First-principles data

crystal, case, method, remark, result
"Ir(111), with a quarter layer of O in fcc hollows (2×2)", "F atom (bonded to Mo; one of 4 alike) of intact adsorbed MoF6, coverage 0.98 per nm²", r²SCAN on r²SCAN+rVV10 geometries, "partly dissociated, with a bond stretched by over 18%; a bond of the surface opens", "ground-state Bader charge of F -0.55 e; QTAIM charge of F in the presence of the core hole, including the hole's charge 0.04 e; Bader electron gain ΔN of the adsorbate in response to core ionization (overestimates the transferred charge) 0.67; range (max − min) of F 1s shifts over like atoms in the initial-state approximation 0.34 eV"
"Mo (110), bare", "reaction Mo(CO)6 → Mo(CO)5* + CO* at a full inhibitor layer of 1,3-dimethylimidazol-2-ylidene (bound by IMe → C5H7N2* + ½ H2; 2.6 per nm²), surface cell area 1.54 nm², p = 10 Pa", transition-state theory on r²SCAN+rVV10, "not checked against measurements; an unconfirmed saddle; the inhibitors move aside, over an unknown barrier; with estimated vibrations", "Arrhenius activation energy of the reaction from the adsorbed state at 250 °C 1.41 eV; log10 of the pre-exponential factor for the reaction from the adsorbed state in s⁻¹ at 250 °C 9.0; common logarithm of the forward reaction rate coefficient (per second, from the adsorbed state) at 250 °C -4.7; log10 kr (reverse reaction, kr in s⁻¹) at 250 °C -10.4; log10 of the reaction probability per impingement at T = 250 °C -16.6"
amorphous In-Ga-Zn-O (In:Ga:Zn = 2:1:1), "O atom (bonded to 3 In and 1 Zn; to 2 In and 1 Zn without the defect; 3.45 Å from the defect) at an O vacancy (charge 0; the missing O was bonded to 1 Ga and 2 Zn; nearest metals Ga at 1.6 Å, Zn at 1.6 Å, Zn at 2.8 Å, Zn at 3.0 Å and Zn at 3.3 Å)", LAK on r²SCAN geometries, such values missed their lab check; a learned potential made the glass, ¹⁷O quadrupolar coupling constant C_Q -1.30 MHz
amorphous In-Ga-Zn oxide (In:Ga:Zn = 5:1:6), "O atom (bonded to 1 In and 2 Zn; 3.60 Å from the defect) at interstitial H (charge -1; as H on metal; nearest metals In at 1.9 Å, In at 2.0 Å, In at 2.2 Å, Zn at 2.9 Å and In at 3.5 Å)", HSE06 on r²SCAN geometries, "such values missed their lab check; a learned potential made the glass; usually not the lowest form at this charge; includes a lasting rearrangement of the glass; the sign means little, as η is near 1", ¹⁷O quadrupolar coupling constant C_Q -3.23 MHz
the reaction acac* → CH3CCHC(CH3)O* + O* on Al-terminated RuAl(100), acac: acetylacetonate, RPBE//rev-vdW-DF2, -, activation energy from the adsorbed reactant 0.64 eV
a-SiOCN containing 11 at.% H (Si₄₀O₄₀N₁₈C₁₀H₁₄ cell), "one He atom, energetically preferred site in one glass model, centered 2.91 Å from the nearest atom of the unperturbed network, closest approach He–H at 2.92 Å", r²SCAN+rVV10, not checked against measurements; the glass is a bond-switching model, incorporation energy relative to the isolated gas species (negative if bound) -0.04 eV; zero-point energy (ZPE) contribution to the energy of solution 0.01 eV
amorphous SiO₂ (4.1 OH/nm²), "etch step (*O)3Si(OH) + HCl(g) → (*O)2SiCl(OH) + *OH (HCl breaking the Si-O back bond), initial d(Si–O) = 1.59, 1.61, 1.64, 1.65 Å at one Si site, 1.45 nm² supercell", transition-state theory on rev-vdW-DF2//r²SCAN+rVV10, "r2SCAN+rVV10 missed its lab check on barriers; one patch of a glass that a learned potential made; one site of one small amorphous model; the surface is metastable, as it has a lower form", "log10 of the gas-surface reaction rate per open site in s⁻¹ at 1 Torr and 25 °C, gas phase as the initial state -12.2; log10 of the gas-surface reaction rate per open site in s⁻¹ at 1 Torr and 250 °C, gas phase as the initial state -6.1; log10 of the gas-surface reaction rate per open site in s⁻¹ at 1 Torr and 600 °C, gas phase as the initial state -2.8; log10 of the first-order rate constant in s⁻¹ for reaction of the adsorbed reactant at 25 °C -9.6; log10 of the first-order rate constant in s⁻¹ for reaction of the adsorbed reactant at 250 °C -0.3; log10 of the first-order rate constant in s⁻¹ for reaction of the adsorbed reactant at 600 °C 4.7"
an adlayer of (CH3)3CN on Al-terminated Al3Ta(110), 1.86 nm² cell, RPBE//rev-vdW-DF2, not checked against measurements, "E_f/adsorbate (mean) at 0.5 per nm², gas references CH₄, NH₃ and H₂ 3.33 eV; E_f/adsorbate (mean) at 1.1 per nm², gas references CH₄, NH₃ and H₂ 3.34 eV; E_f/adsorbate (mean) at 1.6 per nm², gas references CH₄, NH₃ and H₂ 3.44 eV; E_f/adsorbate (mean) at 2.2 per nm², gas references CH₄, NH₃ and H₂ 3.52 eV; E_f/adsorbate (mean) at 2.7 per nm², gas references CH₄, NH₃ and H₂ 3.64 eV; E_f/adsorbate (mean) at 3.2 per nm², gas references CH₄, NH₃ and H₂ 3.85 eV"